{"compound": "Sc5Mg3", "space_group": "Cmmm", "method": "r2SCAN meta-GGA", "plasma energy [eV]": 2.27, "square root of the mean-square Fermi velocity [×10⁵ m/s]": 2.05, "ρλ [×10⁻¹⁶ Ω m²]": 20.7, "minimum unscreened plasma frequency [eV]": 2.14, "plasma frequency along the direction where it is highest [eV]": 2.35, "figure of merit ρλ along the optimal transport axis [×10⁻¹⁶ Ω m²]": 19.4}
{"compound": "Co5Zn2GeB2", "space_group": "P4/mbm", "method": "r2SCAN meta-GGA", "plasma energy [eV]": 2.42, "square root of the mean-square Fermi velocity [×10⁵ m/s]": 3.35, "ρλ [×10⁻¹⁶ Ω m²]": 31.4, "minimum unscreened plasma frequency [eV]": 2.11, "plasma frequency along the direction where it is highest [eV]": 2.94, "figure of merit ρλ along the optimal transport axis [×10⁻¹⁶ Ω m²]": 22.9}
{"compound": "orthorhombic ZrTiSi4", "space_group": "Amm2", "method": "r2SCAN meta-GGA", "plasma energy [eV]": 2.82, "square root of the mean-square Fermi velocity [×10⁵ m/s]": 4.95, "ρλ [×10⁻¹⁶ Ω m²]": 31.6, "minimum unscreened plasma frequency [eV]": 1.99, "plasma frequency along the direction where it is highest [eV]": 3.41, "figure of merit ρλ along the optimal transport axis [×10⁻¹⁶ Ω m²]": 22.1}
{"compound": "cubic Sr2RhZrO6", "space_group": "Fm-3m", "method": "r2SCAN meta-GGA", "plasma energy [eV]": 2.05, "square root of the mean-square Fermi velocity [×10⁵ m/s]": 2.60, "ρλ [×10⁻¹⁶ Ω m²]": 31.2, "spin polarization P of the electric current [%]": -100}
{"compound": "orthorhombic Hf2ZrCo3", "space_group": "Cmmm", "method": "r2SCAN meta-GGA", "plasma energy [eV]": 4.46, "square root of the mean-square Fermi velocity [×10⁵ m/s]": 5.38, "ρλ [×10⁻¹⁶ Ω m²]": 13.9, "minimum unscreened plasma frequency [eV]": 4.19, "plasma frequency along the direction where it is highest [eV]": 4.67, "figure of merit ρλ along the optimal transport axis [×10⁻¹⁶ Ω m²]": 13.0}
{"compound": "monoclinic Fr4CuSb2Cl12", "space_group": "C2/m", "method": "r2SCAN+rVV10", "plasma energy [eV]": 1.07, "square root of the mean-square Fermi velocity [×10⁵ m/s]": 3.48, "ρλ [×10⁻¹⁶ Ω m²]": 149, "minimum unscreened plasma frequency [eV]": 0.23, "plasma frequency along the direction where it is highest [eV]": 1.82, "figure of merit ρλ along the optimal transport axis [×10⁻¹⁶ Ω m²]": 51.9}
{"compound": "rhombohedral Au6Zn", "space_group": "R-3m", "method": "r2SCAN meta-GGA", "plasma energy [eV]": 8.67, "square root of the mean-square Fermi velocity [×10⁵ m/s]": 13.4, "ρλ [×10⁻¹⁶ Ω m²]": 8.91, "minimum unscreened plasma frequency [eV]": 8.34, "plasma frequency along the direction where it is highest [eV]": 8.83, "figure of merit ρλ along the optimal transport axis [×10⁻¹⁶ Ω m²]": 8.61}
{"compound": "tetragonal YScAl2", "space_group": "P4/mmm", "method": "r2SCAN meta-GGA", "plasma energy [eV]": 3.67, "square root of the mean-square Fermi velocity [×10⁵ m/s]": 5.32, "ρλ [×10⁻¹⁶ Ω m²]": 20.5}
{"compound": "tetragonal Y5Al2Sb", "space_group": "I4/mcm", "method": "r2SCAN meta-GGA", "plasma energy [eV]": 1.85, "square root of the mean-square Fermi velocity [×10⁵ m/s]": 2.01, "ρλ [×10⁻¹⁶ Ω m²]": 32.2, "minimum unscreened plasma frequency [eV]": 1.76, "plasma frequency along the direction where it is highest [eV]": 1.89, "figure of merit ρλ along the optimal transport axis [×10⁻¹⁶ Ω m²]": 32.0}
{"compound": "AlB2-type ErSi2", "method": "r2SCAN meta-GGA", "plasma energy [eV]": 7.28, "square root of the mean-square Fermi velocity [×10⁵ m/s]": 7.86, "ρλ [×10⁻¹⁶ Ω m²]": 7.88, "minimum unscreened plasma frequency [eV]": 5.64, "plasma frequency along the direction where it is highest [eV]": 7.97, "figure of merit ρλ along the optimal transport axis [×10⁻¹⁶ Ω m²]": 6.76}
{"compound": "Pt5Ge", "space_group": "C2/m", "method": "r2SCAN meta-GGA", "plasma energy [eV]": 4.66, "square root of the mean-square Fermi velocity [×10⁵ m/s]": 4.35, "ρλ [×10⁻¹⁶ Ω m²]": 11.1, "minimum unscreened plasma frequency [eV]": 3.43, "plasma frequency along the direction where it is highest [eV]": 5.73, "figure of merit ρλ along the optimal transport axis [×10⁻¹⁶ Ω m²]": 7.79}
{"compound": "tetragonal Au6ZnIn", "space_group": "P4/mmm", "method": "r2SCAN meta-GGA", "plasma energy [eV]": 8.12, "square root of the mean-square Fermi velocity [×10⁵ m/s]": 12.0, "ρλ [×10⁻¹⁶ Ω m²]": 9.18, "minimum unscreened plasma frequency [eV]": 8.07, "plasma frequency along the direction where it is highest [eV]": 8.22, "figure of merit ρλ along the optimal transport axis [×10⁻¹⁶ Ω m²]": 9.03}